DFT results

crystal, system, functional, outward z-displacement of Al at time 81.45 fs [Å], outward z-displacement of Al at time 102.83 fs [Å], outward z-displacement of Al at time 125.72 fs [Å]
"initially bare Al(100), then modified (added F: 0.8 per nm²)", "recoil ejection of Al from the surface, kick along the outward normal to the Al atom, which has 8 Al-Al and 1 Al-F bonds to the surface and lies 1.16 Å below the highest atom, 1.27 nm² cell at 0 K, one trajectory after a recoil of 4.996 eV", r²SCAN molecular dynamics, 3.51, 4.07, 4.56